Relaxed structures from a DFT study of Ga on Si's site at the Si core of the 30° Shockley partial in SiC (F-43m)

They can include metastable forms and reference structures, such as a clean host or a free molecule. Learned potentials proposed many of the starting structures, and made any amorphous part.

The defect in the dipole's cell (C288GaSi287, charge -1), relaxed in r2SCAN:
576
Lattice="16.4965 -15.1155 0.7512 15.6266 15.1155 -0.6638 0 0 12.3218" pbc="T T T"
C 9.608 7.228 -0.271
Si 20.342 5.344 -0.166
C 20.321 7.226 -0.172
Si 11.405 7.852 -0.186
Si 22.091 7.86 -0.228
C 11.426 9.741 -0.164
C 16.852 2.196 -0.052
Si 13.273 2.824 -0.09
Si 18.619 2.828 -0.078
C 13.223 4.709 -0.14
C 18.571 4.713 -0.122
Si 15.004 5.336 -0.12
C 14.987 7.223 -0.131
Si 16.767 7.85 -0.128
C 16.772 9.736 -0.104
Si 13.22 10.37 -0.106
Si 18.548 10.361 -0.123
C 18.57 12.247 -0.072
Si 11.667 0.3 0.042
Si 16.934 0.31 0.033
C 13.272 12.259 -0.036
Si 15.068 12.898 -0.018
C 9.973 -0.362 0.116
Si 9.987 -2.252 0.229
Si 20.627 -2.191 0.18
C 22.517 -5.337 0.32
C 24.316 -2.765 0.337
Si 8.251 -4.815 0.366
Si 24.313 -4.679 0.389
C 8.272 -2.994 0.36
C 6.461 -5.389 0.453
Si 4.706 -2.233 0.547
Si 26.146 -2.176 0.648
C 4.737 -0.336 0.658
Si 3.05 0.319 0.743
C 31.694 -0.322 0.846
C 26.307 -0.288 0.944
Si 29.937 0.316 0.895
C 3.238 2.211 0.913
Si 5.058 2.821 0.974
Si 26.522 2.888 1.128
C 5.098 4.714 1.058
C 26.544 4.764 1.166
Si 6.904 5.321 1.19
Si 8.708 7.874 1.243
C 7.369 -0.501 1.259
C 8.785 2.146 1.318
C 24.749 2.351 1.255
C 10.525 4.701 1.33
Si 22.991 5.395 1.289
C 22.979 7.264 1.299
Si 10.565 2.81 1.386
Si 21.273 2.844 1.401
C 15.903 4.71 1.428
C 21.232 4.73 1.368
Si 12.314 5.333 1.383
Si 17.678 5.338 1.418
C 12.305 7.222 1.367
C 17.657 7.223 1.408
Si 19.432 7.849 1.379
Si 14.093 7.851 1.406
C 14.107 9.74 1.433
C 19.43 9.731 1.399
Si 15.892 10.369 1.448
C 23.082 -0.309 1.496
C 14.179 2.195 1.475
C 19.512 2.205 1.469
Si 15.952 2.824 1.475
C 15.936 12.258 1.509
Si 17.721 12.894 1.496
C 12.523 -0.325 1.62
C 17.835 -0.319 1.589
Si 9.001 0.27 1.571
Si 14.278 0.309 1.585
Si 19.592 0.318 1.557
Si 24.726 0.528 1.579
C 14.406 -12.902 1.69
Si 16.185 -12.273 1.67
C 16.232 -10.381 1.73
Si 18.016 -9.755 1.742
Si 16.217 -4.72 1.739
C 16.168 -2.835 1.69
Si 12.607 -2.21 1.707
Si 17.939 -2.203 1.686
Si 12.688 -9.739 1.776
C 12.689 -7.856 1.796
C 18.031 -7.864 1.765
Si 14.462 -7.232 1.765
Si 19.818 -7.238 1.801
C 14.443 -5.347 1.753
C 19.808 -5.347 1.782
Si 10.886 -4.734 1.816
Si 21.597 -4.711 1.83
C 10.853 -2.852 1.781
C 21.553 -2.824 1.767
Si 7.358 -2.303 1.841
Si 23.333 -2.156 1.786
C 23.415 -7.886 1.921
Si 9.133 -7.247 1.896
C 9.122 -5.377 1.909
C 25.22 -5.332 1.966
Si 5.575 -4.763 2.008
C 5.589 -2.89 2.037
Si 27.026 -4.726 2.112
Si 5.798 0.275 2.114
C 27.067 -2.835 2.188
Si 28.884 -2.216 2.261
C 2.195 -0.326 2.277
Si 0.447 0.315 2.326
C 29.035 -0.322 2.412
Si 27.297 0.321 2.492
C 5.989 2.154 2.505
C 27.38 2.224 2.641
Si 25.659 5.382 2.729
Si 7.816 2.746 2.781
Si 23.891 2.946 2.823
C 7.813 4.664 2.768
C 23.874 4.802 2.816
Si 9.607 5.321 2.843
C 9.608 7.227 2.81
C 22.162 2.226 2.944
C 13.219 4.705 2.941
Si 20.342 5.348 2.915
C 14.987 7.222 2.95
C 20.322 7.231 2.909
Si 11.404 7.855 2.893
Si 22.092 7.871 2.853
C 11.422 9.749 2.914
Si 22.225 0.332 3.045
C 11.482 2.184 2.969
C 16.854 2.198 3.027
Si 13.266 2.819 2.993
Si 18.619 2.831 3.003
C 18.572 4.716 2.958
Si 15.003 5.335 2.961
Si 16.769 7.851 2.953
C 16.778 9.74 2.977
Si 13.217 10.372 2.975
Si 18.558 10.367 2.957
C 13.262 12.262 3.045
C 18.602 12.259 3.007
C 15.187 -0.321 3.131
C 20.483 -0.309 3.123
Si 11.583 0.302 3.135
Si 16.941 0.311 3.113
Si 15.058 12.897 3.063
C 17.063 -12.904 3.2
Si 13.528 -12.268 3.249
Si 18.856 -12.274 3.212
C 13.508 -2.84 3.246
Si 15.269 -2.206 3.218
C 9.789 -0.342 3.217
C 13.566 -10.376 3.302
C 18.906 -10.383 3.283
Si 15.344 -9.75 3.28
Si 20.701 -9.761 3.339
C 15.353 -7.861 3.301
Si 11.8 -7.237 3.349
Si 17.134 -7.234 3.302
C 11.784 -5.357 3.341
C 17.118 -5.347 3.289
Si 13.55 -4.724 3.294
Si 18.901 -4.718 3.305
C 18.851 -2.832 3.251
Si 9.942 -2.219 3.314
Si 20.629 -2.193 3.267
C 10.03 -7.866 3.409
C 20.721 -7.865 3.356
Si 22.516 -7.236 3.432
C 22.521 -5.329 3.4
C 24.331 -2.75 3.414
C 6.453 -5.37 3.535
Si 8.216 -4.735 3.453
Si 24.319 -4.675 3.469
C 8.178 -2.816 3.452
Si 4.768 -2.242 3.623
Si 26.182 -2.185 3.73
C 4.95 -0.348 3.714
Si 3.15 0.304 3.805
C 31.661 -0.323 3.927
Si 24.777 0.526 3.949
C 26.426 -0.319 4.038
Si 29.909 0.317 3.982
C 3.263 2.199 3.987
Si 5.073 2.811 4.047
C 5.104 4.709 4.131
Si 26.538 2.899 4.219
C 26.55 4.771 4.249
C 24.781 2.342 4.339
Si 6.906 5.32 4.267
Si 8.708 7.875 4.322
C 8.751 2.127 4.418
C 10.517 4.692 4.413
C 21.232 4.73 4.447
Si 22.991 5.391 4.373
C 12.303 7.22 4.446
C 22.979 7.26 4.375
C 19.511 2.206 4.548
Si 10.552 2.796 4.473
Si 21.27 2.845 4.488
C 15.903 4.71 4.509
Si 12.311 5.329 4.464
Si 17.678 5.338 4.498
C 17.656 7.222 4.489
Si 14.092 7.85 4.486
Si 19.431 7.848 4.461
C 14.107 9.739 4.511
C 19.427 9.729 4.484
Si 15.893 10.369 4.526
C 23.199 -0.272 4.597
Si 14.281 0.308 4.646
Si 19.59 0.32 4.646
C 14.181 2.194 4.553
Si 15.953 2.825 4.555
C 15.938 12.259 4.582
Si 17.723 12.896 4.567
C 12.53 -0.328 4.668
C 17.834 -0.318 4.67
C 14.397 -12.901 4.77
Si 16.18 -12.271 4.751
C 16.229 -10.38 4.811
Si 18.015 -9.751 4.823
C 18.031 -7.86 4.846
Si 14.463 -7.231 4.847
C 14.444 -5.346 4.836
Si 16.218 -4.719 4.821
C 10.854 -2.857 4.836
C 16.169 -2.834 4.773
C 21.573 -2.808 4.846
Si 12.607 -2.213 4.774
Si 17.939 -2.202 4.769
Si 8.928 0.262 4.824
Si 12.691 -9.736 4.86
C 12.69 -7.854 4.879
Si 19.82 -7.233 4.882
C 19.814 -5.341 4.863
Si 10.886 -4.738 4.883
Si 21.605 -4.701 4.912
Si 23.366 -2.137 4.879
C 23.416 -7.886 4.999
Si 9.134 -7.251 4.957
C 9.123 -5.382 4.954
C 25.219 -5.331 5.047
Si 5.571 -4.767 5.101
Si 7.335 -2.295 5.102
Si 27.025 -4.726 5.198
C 5.576 -2.899 5.15
C 27.064 -2.836 5.28
Si 28.879 -2.209 5.349
C 2.207 -0.323 5.319
Si 0.454 0.315 5.38
Si 5.721 0.292 5.367
C 29.015 -0.316 5.511
Si 27.256 0.333 5.597
C 5.957 2.179 5.603
C 7.34 -0.489 5.682
C 27.381 2.23 5.728
C 7.807 4.673 5.849
Si 25.654 5.386 5.812
Si 7.797 2.761 5.872
Si 23.899 2.906 5.895
C 23.877 4.782 5.888
Si 9.604 5.324 5.924
C 9.608 7.229 5.89
Si 22.09 7.861 5.932
C 11.499 2.185 6.047
C 22.161 2.225 6.019
C 13.223 4.71 6.021
C 18.571 4.714 6.039
Si 15.004 5.337 6.041
Si 20.342 5.344 5.996
C 14.986 7.223 6.03
C 20.32 7.226 5.989
Si 16.767 7.85 6.034
Si 11.405 7.853 5.973
C 11.425 9.744 5.992
Si 18.548 10.362 6.038
Si 22.266 0.34 6.113
C 16.852 2.197 6.108
Si 13.272 2.825 6.071
Si 18.619 2.829 6.085
C 16.771 9.736 6.058
Si 13.219 10.372 6.054
C 18.569 12.248 6.09
C 13.271 12.261 6.122
Si 15.068 12.899 6.141
C 15.171 -0.32 6.212
C 20.502 -0.302 6.185
Si 11.666 0.3 6.203
Si 16.934 0.31 6.194
C 17.065 -12.904 6.273
Si 13.527 -12.267 6.334
Si 18.86 -12.275 6.286
C 13.498 -2.836 6.327
C 18.856 -2.829 6.329
Si 15.263 -2.205 6.298
Si 20.636 -2.184 6.345
C 9.973 -0.362 6.277
C 13.568 -10.375 6.383
C 18.907 -10.384 6.358
Si 20.703 -9.766 6.415
Si 15.345 -9.75 6.361
C 15.355 -7.861 6.382
C 20.721 -7.868 6.435
Si 11.795 -7.232 6.43
Si 17.135 -7.233 6.383
C 11.775 -5.35 6.422
C 17.121 -5.346 6.369
Si 13.545 -4.721 6.375
Si 18.903 -4.716 6.386
Si 9.987 -2.252 6.39
C 10.021 -7.852 6.49
Si 22.516 -7.239 6.512
C 22.52 -5.333 6.481
Si 8.251 -4.815 6.527
C 8.272 -2.994 6.521
C 24.324 -2.761 6.499
C 6.461 -5.389 6.613
Si 24.316 -4.677 6.552
Si 4.705 -2.233 6.708
Si 26.155 -2.171 6.815
C 4.737 -0.336 6.819
Si 3.049 0.319 6.904
C 31.693 -0.321 6.999
C 26.321 -0.29 7.098
Si 29.937 0.317 7.051
C 3.238 2.211 7.074
Si 5.058 2.822 7.135
C 5.098 4.714 7.219
Si 26.521 2.891 7.298
C 26.545 4.768 7.328
C 7.368 -0.501 7.42
C 24.754 2.355 7.412
Si 6.904 5.321 7.351
Si 22.994 5.39 7.447
Si 8.708 7.876 7.404
C 8.785 2.146 7.479
Si 10.565 2.81 7.547
C 10.525 4.701 7.491
C 21.235 4.728 7.526
Si 12.314 5.334 7.544
C 12.304 7.224 7.527
C 22.98 7.26 7.454
Si 19.433 7.849 7.541
C 14.179 2.195 7.635
C 19.515 2.205 7.628
Si 15.952 2.824 7.637
Si 21.278 2.84 7.57
C 15.903 4.71 7.589
Si 17.679 5.338 7.579
C 17.657 7.223 7.569
Si 14.092 7.852 7.568
C 14.106 9.741 7.594
C 19.43 9.731 7.56
Si 15.891 10.37 7.609
C 17.84 -0.318 7.744
C 23.09 -0.314 7.653
Si 9 0.27 7.732
Si 14.279 0.309 7.745
Si 19.6 0.318 7.716
Si 24.74 0.529 7.748
C 15.934 12.26 7.67
Si 17.719 12.895 7.657
C 14.405 -12.901 7.85
Si 16.184 -12.272 7.831
C 16.17 -2.834 7.85
Si 17.941 -2.202 7.847
C 12.523 -0.325 7.781
C 16.232 -10.381 7.89
Si 18.016 -9.754 7.903
Si 12.688 -9.738 7.94
C 18.031 -7.864 7.926
Si 14.463 -7.232 7.926
C 14.444 -5.347 7.914
C 19.809 -5.347 7.943
Si 16.218 -4.719 7.9
C 10.853 -2.852 7.942
C 21.556 -2.823 7.928
Si 12.607 -2.21 7.868
C 12.689 -7.855 7.957
Si 19.819 -7.237 7.962
Si 10.886 -4.735 7.977
Si 21.598 -4.708 7.993
Si 7.358 -2.303 8.002
Si 23.338 -2.153 7.954
C 23.415 -7.886 8.081
Si 9.133 -7.248 8.057
C 9.123 -5.377 8.069
C 25.22 -5.332 8.128
Si 5.575 -4.763 8.169
C 5.589 -2.891 8.198
Si 27.027 -4.726 8.272
C 27.071 -2.844 8.344
Si 5.798 0.275 8.275
Si 28.884 -2.211 8.422
C 2.193 -0.325 8.437
Si 0.444 0.315 8.486
C 29.05 -0.319 8.561
Si 27.302 0.316 8.66
C 5.989 2.154 8.666
C 27.378 2.225 8.806
Si 7.816 2.746 8.942
C 7.813 4.664 8.928
Si 25.658 5.385 8.893
Si 23.9 2.944 8.998
C 23.872 4.809 8.97
Si 9.606 5.322 9.004
C 9.608 7.227 8.971
Si 22.094 7.868 9.012
C 11.482 2.184 9.129
C 22.165 2.22 9.106
C 13.219 4.706 9.101
C 18.574 4.715 9.118
Si 15.003 5.335 9.122
Si 20.345 5.346 9.075
C 14.987 7.223 9.11
C 20.323 7.23 9.069
Si 11.403 7.855 9.054
Si 16.769 7.851 9.114
C 11.42 9.748 9.076
C 16.777 9.74 9.138
Si 13.214 10.374 9.136
Si 18.558 10.367 9.118
Si 22.235 0.318 9.223
C 16.855 2.197 9.187
Si 13.266 2.819 9.154
Si 18.622 2.829 9.163
C 13.26 12.264 9.207
C 18.601 12.259 9.168
Si 15.056 12.899 9.225
C 15.189 -0.32 9.29
C 20.476 -0.31 9.276
Si 11.584 0.302 9.295
Si 16.944 0.311 9.272
C 17.061 -12.904 9.36
Si 13.523 -12.269 9.412
Si 18.855 -12.275 9.372
C 18.905 -10.384 9.444
Si 15.344 -9.75 9.441
C 17.117 -5.348 9.449
C 13.509 -2.839 9.407
C 18.849 -2.834 9.411
Si 15.27 -2.206 9.378
Si 20.627 -2.193 9.429
C 9.789 -0.342 9.378
C 13.568 -10.375 9.463
Si 20.701 -9.762 9.5
C 15.354 -7.861 9.462
C 20.72 -7.867 9.516
Si 11.8 -7.235 9.511
Si 17.133 -7.235 9.463
C 11.784 -5.356 9.502
Si 13.551 -4.723 9.455
Si 18.899 -4.72 9.466
Si 9.943 -2.219 9.475
C 10.031 -7.862 9.57
Si 22.516 -7.237 9.593
C 22.52 -5.332 9.561
Si 8.216 -4.735 9.613
Si 24.318 -4.67 9.631
C 8.178 -2.816 9.613
C 24.332 -2.75 9.578
C 6.454 -5.372 9.694
Si 4.767 -2.242 9.784
Si 26.198 -2.184 9.895
C 4.949 -0.348 9.875
Si 3.147 0.304 9.967
C 31.662 -0.322 10.089
Si 29.908 0.314 10.144
C 3.262 2.198 10.147
C 26.535 -0.376 10.188
Ga 24.782 0.505 10.158
Si 5.072 2.811 10.208
C 5.104 4.708 10.292
Si 26.526 2.911 10.386
C 26.561 4.787 10.41
Si 6.905 5.319 10.428
C 24.78 2.436 10.519
Si 22.994 5.391 10.534
C 22.98 7.261 10.536
Si 8.707 7.875 10.483
C 8.75 2.127 10.578
Si 10.552 2.796 10.634
Si 21.273 2.841 10.646
C 10.517 4.692 10.574
C 21.233 4.729 10.608
Si 12.311 5.329 10.625
C 12.303 7.22 10.607
C 17.657 7.222 10.649
Si 14.092 7.85 10.647
Si 19.432 7.847 10.621
C 19.428 9.728 10.644
C 14.182 2.194 10.713
C 19.51 2.204 10.709
Si 15.954 2.824 10.715
C 15.903 4.71 10.669
Si 17.679 5.337 10.658
C 14.106 9.739 10.672
Si 15.892 10.369 10.687
C 15.937 12.259 10.744
Si 17.722 12.896 10.729
C 12.53 -0.327 10.829
C 17.831 -0.319 10.831
C 23.099 -0.321 10.78
Si 14.283 0.308 10.807
Si 19.588 0.317 10.803
C 14.397 -12.903 10.932
Si 16.178 -12.272 10.912
C 16.168 -2.834 10.933
Si 12.608 -2.212 10.935
Si 17.937 -2.203 10.928
C 16.228 -10.381 10.972
Si 18.013 -9.753 10.984
Si 12.694 -9.729 11.02
C 18.029 -7.864 11.007
C 12.694 -7.848 11.04
Si 14.465 -7.229 11.008
Si 19.817 -7.238 11.043
C 14.445 -5.345 10.997
C 19.807 -5.35 11.024
Si 10.887 -4.737 11.044
Si 16.218 -4.719 10.982
C 10.854 -2.857 10.997
C 21.556 -2.831 11.008
Si 23.342 -2.141 11.034
Si 8.928 0.262 10.984
Si 9.134 -7.249 11.118
C 9.124 -5.381 11.115
Si 21.596 -4.711 11.072
C 23.415 -7.888 11.16
C 25.217 -5.334 11.209
Si 5.572 -4.768 11.262
C 5.576 -2.9 11.31
Si 7.335 -2.296 11.263
Si 27.023 -4.731 11.364
C 27.064 -2.851 11.453
Si 28.875 -2.208 11.514
C 2.206 -0.323 11.482
Si 0.452 0.314 11.543
Si 5.721 0.291 11.528
C 29.028 -0.316 11.687
Si 27.26 0.325 11.741
C 7.34 -0.489 11.843
C 5.956 2.179 11.764
C 27.382 2.226 11.888
Si 7.797 2.76 12.033
Si 23.896 2.919 12.05
C 7.807 4.672 12.01
Si 25.653 5.388 11.97
C 23.871 4.797 12.063
Si 9.604 5.323 12.085
C 11.499 2.185 12.207
C 22.157 2.225 12.182
Si 22.239 0.332 12.266
C 17.065 -12.904 12.434
Si 18.859 -12.276 12.447
C 15.171 -0.32 12.374
C 20.48 -0.307 12.357
Si 13.525 -12.27 12.493
C 13.569 -10.376 12.544
C 18.907 -10.385 12.519
Si 15.344 -9.751 12.522
C 15.354 -7.861 12.543
Si 17.134 -7.235 12.544
C 17.118 -5.348 12.53
Si 13.545 -4.72 12.536
Si 18.9 -4.719 12.546
C 13.498 -2.835 12.488
C 18.849 -2.834 12.491
Si 15.263 -2.205 12.459
Si 20.702 -9.767 12.576
C 20.72 -7.87 12.596
Si 11.796 -7.231 12.591
C 11.775 -5.349 12.584
C 10.022 -7.849 12.652
Si 22.515 -7.241 12.673
